DFT results

compound, space group, case, theory, remark, K0 [GPa]
Pb3Sn2HgSe6, C2/m, -, DFT-r2SCAN, -, 40
Mg2VO3, C2/m, -, PET-OMat-S (machine-learned potential), doubtful: the cell is unstable against strain in DFT, 148
Mo3Co2Cu3, R32, in the unit cell of Mo3Rh2Cu3, DFT-PBEsol, -, 152
IrGe, C2/m, -, SevenNet-l3i5 (machine-learned potential), -, 194
MgLa2Li3Al4, P-4m2, -, DFT-HSE06, -, 43
Mn5Si2Al, I4/mmm, -, MACE-MPA-0 (machine-learned potential), -, 142
Sc2Zn, I4/mmm, -, DFT-PBEsol, -, 70
Ag2HgSiSSe3, Cm, -, MACE-MPA-0 (machine-learned potential), -, 36
Fe6GaGe, P4/mmm, -, SevenNet-0 (machine-learned potential), -, 178
SnGe2SiO8, P-4, -, MACE-MPA-0 (machine-learned potential), -, 28
CdHfN2, P3m1, -, DFT-r2SCAN, -, 181
Sc5Tl3, P4/mmm, -, MACE-MPA-0 (machine-learned potential), doubtful: it relaxed to a cell whose proportions differ from the given one's by over 8%, 60
Hg4SSeTe2, C2/m, -, PET-OMat-S (machine-learned potential), -, 46
Au2Cu3NiSn2, Amm2, -, MACE-MPA-0 (machine-learned potential), -, 103
Sc4AuCu2Ga, R-3m, -, MACE-MPA-0 (machine-learned potential), -, 78
ZnAg3, Pm-3m, -, MACE-MPA-0 (machine-learned potential), -, 79
CrFe2ZnN, P4/mmm, -, GAM, doubtful, 106
Sr3Mg4Y, P4/mmm, -, DFT-PBEsol, -, 25
La2Nb2O7, C2/m, -, MACE-MPA-0 (machine-learned potential), -, 74
Y4AsC2Se, P2/m, -, DFT-r2SCAN, -, 102
Sn6N6TeS2, P-31m, -, DFT-PBEsol, -, 119
LiYI4, C2/m, -, PET-OMat-S+D3(BJ) (machine-learned potential), -, 13
CdZn3S3Se, P3m1, -, WC, -, 68
Ag2SnSSe2, Cmc21, -, PET-MAD-S 1.6 (machine-learned potential), -, 41